Calculated properties

At the r²SCAN+DMFT at 600 K with no U on the anions level, Nb3V3O8 (#10) (double counting: following, bands: r2scan, kelvin: 600, wavelength: 633) shows an Eg (paramagnetic, DMFT optics) of 1.2 eV, a R(633 nm) from DMFT of 34 %, a DMFT absorption coefficient at 633 nm of 23.0 per μm, a threshold energy hν for an absorption coefficient of 5 per μm (insulator, DMFT) of 1.4 eV and a solar absorptance αs of the 200 nm insulating film (DMFT) of 70 %.